Computed values

formula; case; theory; remark; E_surf (mean of both faces) [J m-2]; energy difference E − Em (m: bulk monoclinic P21/c phase) [meV per cation]; magnitude of the vacuum-level offset between the two faces [eV]
substrate-free HfO₂ film 6 cation layers thick, cut parallel to the (001) plane of the monoclinic P21/c crystal; 2×1 in-plane supercell, unpassivated; HSE06 on r2SCAN+rVV10 geometries; not checked against measurements; 1.61; 442.0; 0.00